Compound & Symmetry & Method & Result \\
\hline
Fr2MgFe(CN)6 & Fm-3m & DFT-r2SCAN & electrons per atom (filled shells, Fe 3d) 6.8; band centre from the valence band top (filled shells, Fe 3d) -1.42 eV; electrons per atom (filled shells, C 2p) 2.5; band centre from the valence band top (filled shells, C 2p) -3.93 eV; electrons per atom (filled shells, N 2p) 3.8; band centre from the valence band top (filled shells, N 2p) -3.64 eV \\
CaLaY2As4 & P2/m & r2SCAN+rVV10 & electrons per atom (filled shells, As 4p) 4.1; band centre from the Fermi level (filled shells, As 4p) -1.32 eV \\
La7Nb3W4O30 & P-1 & DFT-r2SCAN & electrons per atom (filled shells, W 5d) 3.0; band centre from the valence band top (filled shells, W 5d) -4.17 eV; electrons per atom (filled shells, O 2p) 4.8; band centre from the valence band top (filled shells, O 2p) -2.05 eV \\
Ca$_3$Ta$_3$MoN$_8$ & R$\bar{3}$m & DFT-r2SCAN & electrons per atom (filled shells, Ta 5d) 2.7; band centre from the Fermi level (filled shells, Ta 5d) -5.05 eV; electrons per atom (filled shells, Mo 4d) 4.2; band centre from the Fermi level (filled shells, Mo 4d) -3.75 eV; electrons per atom (filled shells, N 2p) 4.3; band centre from the Fermi level (filled shells, N 2p) -4.25 eV \\